Calculated properties

Within PET-OMAD-S (machine-learned potential), tetragonal V4W3 [I4/mmm] is found to have an elastic constant C44 of 36.14 GPa, a Poisson's ratio (Hill average) of 0.387, a longitudinal speed of sound in a polycrystal of 4.783 km/s, a transverse speed of sound in a polycrystal of 2.053 km/s and an elastic Debye temperature of 285.8 K. Within SevenNet-l3i5+D3(BJ) (machine-learned potential), trigonal Ag2HfCl6 [P-31m] is found to have an elastic constant C44 of 1.83 GPa and a Poisson's ratio (Hill average) of 0.399. Within PET-OMat-S (machine-learned potential), hexagonal Ti6BSb2 [P-62m] is found to have an elastic constant C44 of 82.16 GPa, a Poisson's ratio (Hill average) of 0.262, a longitudinal speed of sound in a polycrystal of 5.962 km/s, a transverse speed of sound in a polycrystal of 3.386 km/s and an elastic Debye temperature of 437.3 K. Within MACE-MPA-0 (machine-learned potential), La3Ag2 [Fmmm] is found to have an elastic constant C44 of 20.69 GPa, a Poisson's ratio (Hill average) of 0.300, a longitudinal speed of sound in a polycrystal of 2.877 km/s, a transverse speed of sound in a polycrystal of 1.538 km/s and an elastic Debye temperature of 165.2 K.